Computed values

Compound & Symmetry & System & Functional & Remark & Energy of substitution [eV] \\
\hline
Sc4AgZn2In & #166 & Al replacing Zn, 1 in 8 & HSE06 & doubtful: it includes the strain energy of another functional's geometry & -0.18 \\
Pb6CdTe7 & #139 & Ag replacing Pb (site 2 of 3), 1 in 12 & r²SCAN+rVV10 & - & 1.58 \\